1. CdHgAsI (space group R3m), (11-20) facet, 4.4 Å film: LDA mean distance to the closest neighbouring atom 2.588 Å, geometric slab thickness excluding atomic radii 3.219 Å, shortest interatomic distance 2.515 Å
2. CsGaS<sub>2</sub>-mC16: MACE-MPA-0 (machine-learned potential) formation enthalpy -1.08 eV atom⁻¹
3. Al7InN8 (space group P3m1): PBE cell volume per atom 11.2 Å³ per atom
4. CsKH2F4 (space group I422), (100) surface, 14.8 Å film: HSE06@PBE (remark: doubtful: the cells may differ in a second way, such as a distortion that only some of them made, so their differences needn't come from the stated change) electron affinity (EA) 0.87 eV
5. TaMoSe4 (space group P-6m2), Fe substituting for Ta, 1 in 4: rev-vdW-DF2 (remark: doubtful) a-axis lattice constant 3.344 Å, unit-cell parameter c 12.89 Å, doped-site bond distance d<sub>avg</sub>, averaged over the 6 nearest neighbours 2.471 Å, ΔV/V (per-atom volumes) -2.261 %
6. ordered NbAs<sub>0.5</sub>P<sub>0.5</sub> (space group Cm): PET-OMat-S (machine-learned potential) formation enthalpy -0.83 eV atom⁻¹
7. TiNbCN (space group P4/mmm): PBEsol (remark: doubtful: it includes the strain energy of another functional's geometry) formation enthalpy -1.23 eV atom⁻¹
8. Ag, (001) facet, 12.0 Å film: LDA mean distance to the closest neighbouring atom 2.810 Å, geometric slab thickness excluding atomic radii 9.951 Å, shortest interatomic distance 2.801 Å
9. ordered Sb<sub>2</sub>S<sub>1.5</sub>Se<sub>1.5</sub> (space group P2/m), two-dimensional (2D) nanosheet, 1 layer: LDA electron affinity (EA) 5.06 eV
10. MnFe2Ni (space group Pmmm): MEAM (force field) cell volume per atom 11.8 Å³ per atom
11. In3Ga2N5 (space group Cm), Al substituting for In (site 1 of 3), 1 in 9: AM05 calculated largest eigenvalue gap in the neighborhood of the Fermi level 0.539 eV, calculated electronic gap between occupied and empty levels 0.539 eV
12. Sc3NSe3 (space group P-62m), neutral Sc-on-Se antisite, 28-atom cell, from the pure elements: MACE-MPA-0 (machine-learned potential) (remark: doubtful: it includes the strain energy of another functional's geometry) E<sub>f</sub> 1.46 eV